compound; symmetry; case; functional; density of states within about 0.2 eV of the Fermi level [states/eV per atom]; energy relative to the unstrained cell [meV/atom]; mean in-plane stress, positive in tension [GPa]
Nb8Ag; I4/mmm; biaxially strained by +1% in the (001) plane; GGA-PBEsol; 0.966; 2.723; 2.347